We ran transition-state theory on r2SCAN+rVV10 on a single phosphorus atom on the (100) face of silver (remark: this method missed its lab check on barriers) and found that its hopping rate per path in the easiest direction at 25 °C is 1.1e-05 s⁻¹, its hopping rate per path in the easiest direction at 100 °C is 0.038 s⁻¹, its hopping rate per path in the easiest direction at 250 °C is 420 s⁻¹ and its hopping rate per path in the easiest direction at 400 °C is 73000 s⁻¹. We ran HSE06 on r2SCAN geometries on a Ga atom (bonded to 5 O; 3.84 Å from the defect) at an O vacancy (charge +2; the missing O was bonded to 1 In, 2 Ga and 1 Zn; nearest metals In at 2.4 Å, Ga at 2.5 Å, Zn at 2.7 Å, Ga at 2.8 Å and Zn at 3.2 Å) in amorphous multicomponent oxide with In, Ga and Zn cations in a mole ratio of 1:4:1 (remark: such values missed their lab check; a learned potential made the glass; includes a lasting rearrangement of the glass) and found that its nuclear quadrupole coupling constant C_Q of ⁷¹Ga is -21.0 MHz. When a Cl atom (bonded to 3 W of the surface; one of 2 alike) of the adsorbed product of the step TiCl3* → TiCl2* + Cl* (earlier: TiCl4 dissociates at its bond to Cl) on bare W(110) slab (coverage 0.88 per nm²) is calculated with PBEsol ΔSCF on r2SCAN+rVV10 geometries (remark: not checked against measurements; the product may have lower forms), the ΔBE(Cl 2p3/2) vs. Cl bonded to Ti in TiCl4(g) (adsorbate-free surface work function Φ added) is -1.53 eV. When the band of the symmetric In-C stretch of CH3 bonded to In (one mode per cell) at the reacting site after the step InMe3 → InMe2* + Me* on bare rhodium (111) substrate (1.0 nm² cell) is calculated with rev-vdW-DF2 (remark: such values missed their lab check in r2SCAN+rVV10; the product may have lower forms), the ω_harm is 427 cm⁻¹. We ran HSE06 on r2SCAN geometries on an O atom (bonded to 3 In and 1 Ga; 2.79 Å from the defect) at an O vacancy holding one H (charge +1; as H on metal; the missing O was bonded to 2 In and 1 Ga; nearest metals In at 1.9 Å, In at 2.1 Å, Ga at 2.7 Å, Ga at 3.1 Å and Ga at 3.4 Å) in amorphous multicomponent oxide with In, Ga and Zn cations in a mole ratio of 3:2:1 (remark: such values missed their lab check; a learned potential made the glass) and found that its oxygen-17 quadrupolar coupling C_Q is -1.54 MHz. We ran DFT-r2SCAN on Mg migration by the vacancy mechanism in Ti2AlN [P63/mmc] (on Al's site, paired with a vacancy of Al) and found that its magnetic moment of Mg in the lowest-energy state is 0 μ_B, its relaxation volume Ω_rel of the lowest-energy state is 5.1 Å3, its shortest Mg–Ti interatomic distance in the most stable configuration is 2.86 Å and its shortest Mg–Al interatomic distance in the most stable configuration is 2.97 Å. We ran BEEF-vdW on rev-vdW-DF2 geometries on an ordered monolayer of the carboxylic acid C12H24O3 (R-COOH → RCOO* + ½ H2, R = 11-hydroxyundecyl) on adsorbate-free Ta(110) surface (remark: not checked against measurements; a small difference, which magnifies errors; at one density or more, a carboxylate has bent over, and binds through its carbon too) and found that its reaction energy per additional molecule as coverage goes from 3.72 to 4.35 nm⁻² (negative if favourable) is -3.1 eV and its reaction energy per additional molecule as coverage goes from 4.35 to 5.21 nm⁻² (negative if favourable) is -2.8 eV. We ran r2SCAN + transition-state theory with r2SCAN vibrations on hexagonal Al3Y [P63/mmc] (0.2 at.% excess Al) (remark: this method missed its lab check on diffusion in compounds; a lower path may exist) and found that its log10 Dc of whole formula units (Dc in cm²/s, net transport along c, not tracer) at 300 °C is -32.4, its log10 Dc of whole formula units (Dc in cm²/s, net transport along c, not tracer) at 400 °C is -27.7 and its frequency factor D0 for net mass transport of complete formula units along [001], not tracer diffusion is 0.09 cm²/s. We ran optB88-vdW//rev-vdW-DF2 on MoO2Cl2 on CO-precovered Mo(321) (7.2 CO/nm²) (1.11 nm² cell) (remark: the same calculation in rev-vdW-DF2 missed its lab check on clean surfaces; the layer rearranges into a higher form than its reference, and a lower one may exist; it may split as it lands) and found that its energy of adsorption (negative = exothermic) is -4.55 eV. We ran RPBE//rev-vdW-DF2 on the reaction Zr(CH3)2(Cp)* → Zr(CH3)2* + (Cp)* on Si-terminated ZrSi2(021) (axes c < a < b) (remark: only an estimate, as no saddle converged) and found that its ETS − EIS, with the adsorbed reactant as initial state is 2.06 eV. When the gas-phase protolysis TaHCp2Cl2 + HCl → TaCp2Cl3 + H2 is calculated with PBE0-D3(BJ)//ωB97X-D3(BJ) (remark: the same calculation in ωB97M-V missed its lab check on activation energies), the Δ‡H at 298 K (singlet PES, referenced to separated reactants) is 84.4 kJ/mol. When a Zn atom (bonded to 4 O; 3.18 Å from the defect) at interstitial H (charge +1; as a hydroxyl; nearest metals Ga at 2.5 Å, Zn at 2.6 Å, Ga at 2.7 Å, In at 2.7 Å and In at 2.8 Å) in amorphous multicomponent oxide with In, Ga and Zn cations in a mole ratio of 1:1:2 is calculated with DFT-r2SCAN (remark: not checked against measurements; a learned potential made the glass; includes a lasting rearrangement of the glass; without the cell's charged background, about 0.2 eV higher per unit of positive charge; with the core hole its sign may differ), the initial-state Zn 1s core-level shift (CLS) from the mean Zn binding energy in the defect-free film is 0.07 eV and the initial-state chemical shift of the Zn 1s XPS binding energy from the same atom's defect-free value is 0.36 eV. When O_i near the a-SiO2/a-InGaZnO4 interface (3.7 Å into the amorphous InGaZnO4 from interface 1, bonded to 1 O at charge +2, bonded to 2 Ga + 1 In at charge -2) is calculated with DFT-HSE06 (remark: one site in one model; a metastable level; the glass itself may hold the carrier; the defect moves or rebonds away from this site; its depth differs with its charge; this method missed its lab check), the thermodynamic charge-state transition energy (0/-1) measured from the valence band top of amorphous InGaZnO4 is 2.30 eV, the EC − Et (0/-1, a-InGaZnO4) is 0.33 eV, the thermodynamic charge-state transition energy (0/-1) measured from the valence band top of amorphous SiO2 is 2.67 eV and the EC − Et (0/-1, a-SiO2) is 4.80 eV. When gaseous HfCl3(OAc) (name: (acetato)trichlorohafnium) is calculated with binary-encounter-Bethe (BEB) theory on G0W0 levels//ωB97X-D3(BJ) (remark: not checked against measurements), the total electron-impact ionization cross section at 100 eV is 20.7 Å², the total electron-impact ionization cross section at 200 eV is 16.6 Å², the total electron-impact ionization cross section at 500 eV is 9.82 Å² and the total electron-impact ionization cross section at 1000 eV is 5.97 Å². When randomly placed Sn atoms on Al sites in tetragonal copper dialuminide (CuAl2) [I4/mcm] (24.8 per 100 lattice sites, or 37% of the Al sites, atoms at rest, averaged over directions) is calculated with LDA + Kubo-Greenwood on PBEsol geometries, the ρ0 is 11.1 uOhm cm and the ρ_res/c (c = defect concentration) is 0.45 μΩ cm per % of sites. When the band of the bend of OH bonded to Ga and In (the lower in wavenumber of 2 such; one mode per cell) at the reacting site before the step O-GaMe2* + H2O → O-GaMe(OH)* + CH4 (earlier: GaMe3 binds at O-H and loses Me as CH4) on a-InGaZnO4 terminated by OH at an areal density of 6.9 nm⁻² (1.2 nm² cell) is calculated with DFT-PBEsol (remark: not checked against measurements; one small patch, and a learned potential made the glass; noisy force constants; rough, from few k-points), the sum of the two in-plane components of the infrared intensity per cell is 49 km/mol. When the reaction O(surface) + F2(g) → 2 F(surface) + 1/2 O2(g) on rearranged form of fluorinated α-Al2O3(1-102), with terminal F and bridging F, after replacing 0.8 O per nm² by 2 F each (1.22 nm² cell) is calculated with RPBE//r2SCAN+rVV10 (remark: not checked against measurements; a rebuilt layer, which a real surface needn't reach), the average reaction energy from zero to this coverage is -3.70 eV. We ran r2SCAN+rVV10 on the reaction Si-Si + CH3OH → Si-OCH3 + H-Si of one molecule with one Si-Si bond in hydrogenated amorphous SiC with 42 atomic percent hydrogen (simulated as Si40C44H60) (at one 2.4 Å bond picked for a low transition state and for a low product, with the attacked Si bonded to 3 C and 1 Si, and the leaving Si to 3 C and 1 Si at angles of 96°, 101° and 118° to the bond) (remark: this method missed its lab check on reaction energies; the glass is a bond-switching model) and found that its reaction energy ΔE referenced to the isolated molecule and the bare glass, negative if favorable is -0.40 eV. When H interstitial near the interfaces of Hf0.5Zr0.5O2 on SiO2 on Si(001) (0.7 Å into the amorphous SiO2 from interface 2, the first interface of SiO2 with Hf0.5Zr0.5O2, bonded to 1 O at charge +1, bonded to 1 Hf at charge -1) is calculated with HISS (remark: one site in one model; shallow levels aren't counted; its depth differs with its charge), the equilibrium trap charge state with EF at Ev of Si is 1 e and the thermodynamically stable charge state for EF at the Si CBM is -1 e. When the reaction Al-O + NH3 → Al-NH2 + H-O of one molecule with one Al-O bond in amorphous LaAlO3 (at one 1.78 Å bond picked for a low transition state, with the attacked Al bonded to 4 O, and the leaving O to 2 Al and 2 La at angles of 99°, 109° and 136° to the bond) is calculated with r2SCAN+rVV10 (remark: barely checked against measurements; a learned potential made the glass; other bonds change too; probably about 0.2 eV too low, to judge by coupled cluster on molecules; the search is unsure in glasses with a metal), the reaction barrier measured from the molecule's most stable state beside the bond is 0.32 eV. We ran LDA on r2SCAN+rVV10 geometries on the 6-cation-layer rutile (P42/mnm) TiO2(110) slab in vacuum (2×1 cell, bare, doped with 1 Hf for Ti per 38 Å² cell, dopants in the second cation layer) (remark: not checked against measurements) and found that its solution energy (taking up monoclinic HfO2 and giving off rutile TiO2) is 0.486 eV per Hf and its change in vacuum-level discontinuity on dopant incorporation (surface near the dopants minus remote surface) is 0.27 eV. When P on Ga's site in zinc-blende GaP [F-43m] (charge +1, spin 1/2, about C3v symmetry, nucleus: Ga with 4 P at 2.34 to 2.39 Å, 6.14 Å from the atom with the most spin, mean of 3 alike) is calculated with DFT-HSE06 (remark: the isotropic part lacks core polarization), the ⁶⁹Ga principal hyperfine coupling constant (smallest in magnitude) is 43.4 MHz, the gallium-69 hyperfine parameter along the principal axis of second-strongest coupling is 44.7 MHz and the largest-magnitude principal value of the ⁶⁹Ga hyperfine tensor is 51.7 MHz. We ran r2SCAN+rVV10 on a shorted metal-ferroelectric-metal structure of Pca2_1 Hf0.5Zr0.5O2(001) with Ti-terminated TiN(111) as top and bottom electrodes (8 cation planes thick, ordered alloy, rock-salt TiN strained to fit the film, abrupt single-domain model, polarization counted from cubic fluorite, with Pt in place of the metal of the electrode's first plane at its top interface, polarized away from the top interface, at the interface that the polarization points toward) (remark: not checked against measurements; an electrode reconstructed; the film became distorted at an interface; the film reconstructed here) and found that its interfacial O–Ti contact density (O in the film, Ti in the electrode) is 22.7 per nm², its shortest contact distance between film O and electrode Ti atoms is 2.08 Å, its mean contact distance between the film's oxygen and the electrode's titanium atoms is 2.17 Å, its interfacial Hf–Ti contact density (Hf in the film, Ti in the electrode) is 11.4 per nm², its shortest contact distance between film Hf and electrode Ti atoms is 2.88 Å and its mean contact distance between the film's hafnium and the electrode's titanium atoms is 3.22 Å. When a neutral vacant nickel site in trigonal Ni2Al3 [P-3m1] (rich limits set by the pure elements or spontaneous vacancies, ignoring other compounds) is calculated with RPBE on r2SCAN geometries (remark: not checked against measurements), the Ni-rich formation energy is 1.93 eV and the Al-rich formation energy is 0.44 eV. We ran DFT-HSE06 on P on Si's site with added H near the interface of Si3N4 on Si(001) (9.3 Å into the Si from interface 1) (remark: one site in one model; the passivant doesn't stay bonded at the defect; not checked against measurements) and found that its binding energy referenced to interstitial hydrogen 8.5 Å inside the silicon (positive when bound, Fermi level at the silicon valence band edge) is -0.49 eV. We ran r2SCAN + one-dimensional multiphonon theory with HSE06 coupling on a selenium-on-oxygen substitution in monoclinic zirconium dioxide [P21/c] (on the O site with 3 Zr neighbours at a mean 2.09 Å, net spin 0 μB at charge +2 and 1 μB at charge +1, in a metastable form at charge +2) (remark: it has rearranged away from the named sites; one charge is never the lowest (negative U); the host also self-traps holes; depends on where the coupling is taken; such values missed their lab check badly, and real capture can be far faster) and found that its direct MPE hole capture cross section at 300 K (initial charge +1) is 4.1e-17 cm². When gaseous NbF5(SMe2) (name: (dimethyl sulfide)pentafluoroniobium) is calculated with binary-encounter-Bethe (BEB) theory on G0W0 levels//ωB97X-D3(BJ) (remark: not checked against measurements), the Maxwellian-averaged ionization rate coefficient at an electron temperature of 2 eV is 1.5e-16 m³/s, the Maxwellian-averaged ionization rate coefficient at an electron temperature of 3 eV is 1.7e-15 m³/s, the Maxwellian-averaged ionization rate coefficient at an electron temperature of 5 eV is 1.5e-14 m³/s and the Maxwellian-averaged ionization rate coefficient at an electron temperature of 10 eV is 9.9e-14 m³/s. We ran B3LYP-D4/C-PCM on TS2 for the aqueous HF cleavage of the Zr-N bond in the ZrF3-NH2 cluster modelling an oxidized Zr nitride surface (3 further explicit waters, etchant at 1 mol/L, a path on which the metal first binds the new group; at this point: Zr-N breaks) and found that its Zr–N(leaving group) distance is 3.066 Å and its absolute value of the imaginary frequency is 154 cm⁻¹. When SiH3Cl* dissociation to SiH2Cl* + H* over Si-precovered, Si-terminated NiSi2(111) (15.6 adatoms/nm²) (1.15 nm² cell) is calculated with harmonic transition-state theory on r2SCAN+rVV10//rev-vdW-DF2 (remark: the same calculation in rev-vdW-DF2 missed its lab check on clean surfaces' barriers), the decadic logarithm of the forward rate coefficient in s⁻¹ at 200 °C is 3.5, the decadic logarithm of the forward rate coefficient in s⁻¹ at 300 °C is 4.8, the decadic logarithm of the forward rate coefficient in s⁻¹ at 400 °C is 5.8 and the log10 of the reactive sticking probability at 300 °C is -7.8. We ran PBEsol on r2SCAN geometries on Ti on Ru's site in amorphous Ru46W28N26 (mean over sites) (remark: not checked against measurements; a learned potential made the glass; other atoms move most in some hops; some hops don't start from their lowest state; only 2 sites gave a value; sites were chosen for an easy hop of the host's atom) and found that its energy barrier for hopping into an adjacent Ru vacancy is 0.10 eV. When CH2NH* dissociation into CH2N* + H* on ScSi(010) (Sc/Si termination, c < a < b setting) is calculated with rev-vdW-DF2 (remark: not checked against measurements), the ΔE of reaction with adsorbates at infinite separation is -0.18 eV. When the reaction Ir(MeCp)(cod)* → Ir(cod)* + (MeCp)* on Ir(211) precovered with 1.1 (MeCp) per nm² (1.82 nm² cell, cod: 1,5-cyclooctadiene) is calculated with harmonic transition-state theory on RPBE//rev-vdW-DF2 (remark: an adsorbate's ring lies on the surface, and has nearly left its metal; may be too fast, as any rise to the separated fragments isn't counted), the decadic logarithm of the forward rate coefficient in s⁻¹ at 200 °C is 9.0, the decadic logarithm of the forward rate coefficient in s⁻¹ at 300 °C is 9.7 and the decadic logarithm of the forward rate coefficient in s⁻¹ at 400 °C is 10.2.